DFT results

O vacancy near the interface of the (001) face of monoclinic HfO2 on amorphous SiO2, 5.9 Å from interface 2 on the m-HfO2 side, 3-fold Hf-coordinated site; HSE (remark: one site in one model; this method missed its lab check); one third of the trace of the 177Hf hyperfine tensor A, atom with the most spin, charge state +1: 134.6 MHz